At the LAK on r2SCAN geometries level, an O atom (bonded to 2 In, 1 Ga and 1 Zn; 2.72 Å from the defect) at an O vacancy with one H 2.6 Å away (charge -1; as H on metal; the missing O was bonded to 2 In and 2 Zn; the metals nearest to the vacant site are Zn at 1.6 Å, In at 1.9 Å, In at 2.1 Å, Zn at 2.5 Å and Zn at 3.5 Å) in a-InGaZnO (In:Ga:Zn = 2:1:1) (remark: such values missed their lab check; a learned potential made the glass; metals trap two of the electrons, and in HSE06 such forms are almost never as stable as charge +1) shows a nuclear quadrupole coupling constant C_Q of ¹⁷O of -2.88 MHz.
At the r2SCAN+rVV10 on rev-vdW-DF2 geometries level, an ordered monolayer of the carboxylic acid C7H6O2 (R-COOH → RCOO* + H*, R = phenyl, H* on a surface anion) on bare β-Ga2O3(010) (4.37 molecules per nm², 3 per cell) (remark: not checked against measurements; the uncoated surface has a lower, rebuilt form) shows a ΔE_rxn per molecule (vs uncoated surface + gas, negative if favourable) of -3.01 eV.